Computed values

When MoGeSi (Cmmm) is calculated with revPBE, the N(E) within ~0.2 eV of E$_F$ is 0.143 states/eV per atom.